Within r²SCAN+rVV10//rev-vdW-DF2, the reaction Al(CH3)2Cl* → Al(CH3)2* + Cl* on Al/Co-terminated CoAl(110) precovered with 6.6 CO per nm² (0.91 nm² cell) (remark: the same calculation in rev-vdW-DF2 missed its lab check on clean surfaces' barriers; the slab's lower magnetic state isn't used) is found to have a reaction barrier measured from the adsorbed reactant of 0.50 eV.